Simulation summary

[PBEsol on rescaled r2SCAN geometries] RuAl (space group Pm-3m), O migration by the interstitial mechanism (remark: not checked against measurements): Em (3D diffusion, without ZPE) = 1.50 eV, ZPE-corrected 3D migration barrier (ZPE from r2SCAN) = 1.48 eV
[r2SCAN + T-matrix and Boltzmann transport] c-boron nitride, chromium incorporated on the boron sublattice, defect conc. 1E20/cm3, q = +1, 2 unpaired e⁻, excl. free-carrier scattering (remark: this method missed its lab check on dopants that give free carriers; the defect's scattering is probably a little low; leaves out scattering by the defect's spin or reorientation): reduction in lattice thermal conductivity at 300 K = 56 %, increase in thermal resistivity at 300 K = 1.6 m K/kW
[transition-state theory on r2SCAN+rVV10] bare Cu(111) slab, reaction Hf(NMe2)4 → C8H23HfN4* + H* (by C-H scission; Hf(NMe2)4 = tetrakis(dimethylamido)hafnium) at a full inhibitor layer of acetylacetone (enol) (bound by Hacac → C5H7O2* + ½ H2; 2.7 per nm²), less one molecule per cell,, 1.48 nm² supercell, gas pressure 10 Pa (remark: not checked against measurements; assumes that the H is carried off; no path to this product was searched; the inhibitors move aside, over an unknown barrier; with estimated vibrations): log₁₀ of the net reaction rate per surface site (s⁻¹) at 150 °C, side reactions ignored = -5.3, log₁₀ of the net reaction rate per surface site (s⁻¹) at 250 °C, side reactions ignored = -5.3, log₁₀ of the net reaction rate per surface site (s⁻¹) at 350 °C, side reactions ignored = -5.3
[HISS] N on O's site in amorphous In-Ga-Zn oxide (In:Ga:Zn = 3:1:1) (remark: a learned potential made the glass; not checked against measurements, and a related check on crystals missed; the sites that gave a value needn't be typical): O vacancy filling energy standard deviation across sites (½N2 as the source, initial charge +2, final charge -1, Fermi energy at the CBM) = 1.13 eV